{"compound": "CaMg5Ni2", "space_group": "Immm, #71", "method": "r2SCAN", "Mg–Ni nearest-neighbor distance [Å]": 2.53, "Ca–Ni nearest-neighbor distance [Å]": 3.19}
{"compound": "KHoCr2O8", "space_group": "P-3m1, #164", "method": "r2SCAN", "Cr–O nearest-neighbor distance [Å]": 1.59, "Ho–O nearest-neighbor distance [Å]": 2.22, "K–O nearest-neighbor distance [Å]": 2.88}
{"compound": "BaRhS2", "space_group": "Cmcm, #63", "method": "r²SCAN+rVV10", "Rh–S nearest-neighbor distance [Å]": 2.34, "Ba–S nearest-neighbor distance [Å]": 3.13}
{"compound": "YZr2NiCu2Al3", "space_group": "Amm2, #38", "method": "r2SCAN", "Cu–Al nearest-neighbor distance [Å]": 2.49, "Ni–Al nearest-neighbor distance [Å]": 2.50, "Zr–Ni nearest-neighbor distance [Å]": 2.66, "Y–Ni nearest-neighbor distance [Å]": 2.81}
{"compound": "LiCrSnCl6", "space_group": "P-31c", "method": "r²SCAN+U", "Cr–Cl nearest-neighbor distance [Å]": 2.37, "Li–Cl nearest-neighbor distance [Å]": 2.53, "Sn–Cl nearest-neighbor distance [Å]": 2.85}
{"compound": "Mg5Pd4Zn4", "space_group": "I4/m, #87", "method": "r2SCAN", "Pd–Zn nearest-neighbor distance [Å]": 2.56, "Mg–Pd nearest-neighbor distance [Å]": 2.60}
{"compound": "La3Ir2In3", "space_group": "P-62m, #189", "method": "r2SCAN", "Ir–In nearest-neighbor distance [Å]": 3.02, "La–Ir nearest-neighbor distance [Å]": 3.06}
{"compound": "Mn4PdS8", "space_group": "C2/m, #12", "method": "r2SCAN", "Mn–S nearest-neighbor distance [Å]": 2.31, "Pd–S nearest-neighbor distance [Å]": 2.47}